According to GGA-PBE, the In3P2As(100) surface in Imm2 (8.4 Å thick layer) (remark: doubtful: it includes the strain energy of another functional's geometry) has a surface energy of 0.56 J/m².

According to GGA-PBE, the (001) surface plane of platinum (Pt) (21.8 Å thick layer) has a surface energy of 1.86 J/m². In experiments on Pt (Fm-3m), the mean surface energy is 2.28 J/m² (at the melting point).

At the CHGNet 0.3.0 (machine-learned potential) level, the AlVLi2O4(100) surface in Pmmn (4.0 Å thick layer) shows a surface energy of 0.40 J/m².

According to MACE-MPA-0 (machine-learned potential), the (10-10) surface plane of hafnium monosilicide (HfSi) in P63/mmc (9.6 Å thick layer) has a surface energy of 1.38 J/m².

At the GGA-PBE level, the (11-20) surface of NaYF4 in R-3m (7.9 Å film) shows a surface energy of 0.44 J/m².

At the PBE+D4 level, the Al4P2AsSb(010) surface in Cm (10.1 Å thick layer) (remark: doubtful: it includes the strain energy of another functional's geometry) shows a surface energy of 0.89 J/m².

According to DFT-LDA, the Pb2Pd(101) surface in I4/mcm (6.8 Å thick layer) (remark: doubtful: it includes the strain energy of another functional's geometry) has a surface energy of 0.82 J/m².

At the DFT-LDA level, the (100) surface of β-Sn in I41/amd (11.7 Å film) (remark: doubtful: it includes the strain energy of another functional's geometry) shows a surface energy of 0.59 J/m². Measurements on Sn (I41/amd) find a mean surface energy of 0.68 J/m² (polycrystal).

At the PET-OMat-S (machine-learned potential) level, the (110) surface of TaCoSb in F-43m (10.5 Å film) shows a surface energy of 0.90 J/m².

At the DFT-LDA level, the Sn2Pb2Ga(100) surface in P2/c (6.1 Å thick layer) (remark: doubtful: it includes the strain energy of another functional's geometry) shows a surface energy of 0.48 J/m².

According to GGA-PBE, the Zr2HfS6(11-20) surface in P-3m1 (4.7 Å thick layer) (remark: doubtful: it includes the strain energy of another functional's geometry) has a surface energy of -0.11 J/m².

According to GGA-PBEsol, the (001) surface plane of manganese monogermanide (MnGe) in P213 (9.4 Å thick layer) has a surface energy of 1.65 J/m².

According to r2SCAN meta-GGA, the (010) surface plane of cobalt ditelluride (CoTe2) in Pnnm (9.3 Å thick layer) (remark: doubtful: it includes the strain energy of another functional's geometry) has a surface energy of 0.31 J/m².

At the PBE+D3 level, the (010) surface of In2GaPAs2 in Imm2 (8.3 Å film) (remark: doubtful: it includes the strain energy of another functional's geometry) shows a surface energy of 0.73 J/m².

According to r2SCAN meta-GGA, the WHfO4(100) surface in Pmn21 (7.6 Å thick layer) (remark: doubtful: it includes the strain energy of another functional's geometry) has a surface energy of 1.50 J/m².

According to GGA-PBEsol, the NiPdGe2(100) surface in Pmn21 (3.5 Å thick layer) has a surface energy of 1.30 J/m².

According to r2SCAN meta-GGA, the MnCo2Ti(110) surface in Fm-3m (8.0 Å thick layer) (remark: doubtful: it includes the strain energy of another functional's geometry) has a surface energy of 2.56 J/m².

According to PET-OMat-S+D3(BJ) (machine-learned potential), the ordered Al0.4Ga0.6P(100) surface in I-4m2 (3.9 Å thick layer) has a surface energy of 0.88 J/m².

According to r2SCAN meta-GGA, the (100) surface of CdSnO3 in C2/m (11.6 Å film) (remark: doubtful: it includes the strain energy of another functional's geometry) has a surface energy of 0.94 J/m².

According to MACE-MPA-0 (machine-learned potential), the rock-salt zirconium nitride(110) surface (6.5 Å thick layer) has a surface energy of 2.39 J/m².

At the GGA-PBE level, the NiAs-type SnAu(10-10) surface (15.3 Å thick layer) shows a surface energy of 0.52 J/m².

According to MEAM (force field), the (10-11) surface of hcp Fe in P63/mmc (7.5 Å film) has a surface energy of 2.27 J/m². As measured, Fe (Im-3m) has a mean surface energy of 2.17 J/m².

According to r2SCAN meta-GGA, the (111) surface of cubic Ag2O in Pn-3m (5.4 Å film) has a surface energy of 0.67 J/m².

At the SevenNet-l3i5 (machine-learned potential) level, the CoFeTaSc(110) surface in P4mm (8.7 Å thick layer) shows a surface energy of 1.40 J/m².